Within optB88-vdW//rev-vdW-DF2, atomic O adsorbed on Ru(10-15) precovered with 5.9 O per nm² (1.69 nm² cell) (remark: the same calculation in rev-vdW-DF2 missed its lab check on clean surfaces; the search may have missed a lower arrangement of the layer; the clean surface's cell may differ in width) is found to have an adsorption energy relative to that on the clean surface (positive = destabilized) of 0.77 eV.

H2 adsorbed on Mo(110) precovered with 2.7 CH2CHCH2 per nm² (1.12 nm² cell) was studied in RPBE//rev-vdW-DF2 (remark: the same calculation in rev-vdW-DF2 missed its lab check on clean surfaces; it may split as it lands), where its adsorption energy relative to that on the clean surface (positive = destabilized) equals 0.04 eV.